Simulation summary

BLYP predicts that a neutral vacancy on the N sublattice (next to 2 Ru) in La2RuN3 (Immm) (30-atom supercell) has a density of states within about 0.4 eV of the Fermi level of 0.559 states/eV per atom.

mBEEF gives the (0001) surface of MoIr3 (P63/mmc) (8.7 Å film) a density of states within about 0.2 eV of the Fermi level of 0.725 states/eV per atom.